HfCp(NMe2)3 adsorbed on bare Ir(111), coverage 0.98 per nm², intact; vdW-DF2; length of the shortest adsorbate-to-surface Hf-Ir bond 2.94 Å